Computed values

1. La5Sn4 [C2/m]: DFT (PBEsol) (remark: without LO-TO splitting) highest phonon wavenumber at q = 0 (without LO–TO splitting) 154 cm^-1
2. Ti6CrMn5 [Cmmm]: DFT (PBEsol) (remark: without LO-TO splitting) highest phonon wavenumber at q = 0 (without LO–TO splitting) 316 cm^-1